crystal, case, theory, remark, E_segr vs the same defect in bulk Al3Sc (<0 = bound) [eV]
diffusion of the interstitial O along the coincidence interface of Al3Sc(111) with Ti-terminated TiN(111), "matched at 1:4 surface cells, rotated by 0°, TiN strained by -3.4% and -3.4%", PBEsol, the same calculation in r2SCAN missed its lab check; an idealized interface, -0.60
diffusion of the Al vacancy along the Σ3 (112)[1-10] symmetric tilt grain boundary in L12 Al3Sc, -, r2SCAN, not checked against measurements, -0.37
diffusion of the interstitial O along the coincidence interface of Al3Sc(111) with O-terminated α-quartz SiO2(0001), "matched at 3:4 surface cells, rotated by 30°, SiO2 strained by 1.7% and 1.7%", r2SCAN, this method missed its lab check; an idealized interface; a lower structure may exist, -2.32
diffusion of the Al vacancy along the metastable form of the coincidence interface of Al3Sc(111) with N-terminated wurtzite AlN(000-1), "matched at 4:13 surface cells, rotated by 13.9°, AlN strained by 3.2% and 3.2%", RPBE, the same calculation in r2SCAN missed its lab check; an idealized interface; the clean interface may be only metastable, -0.98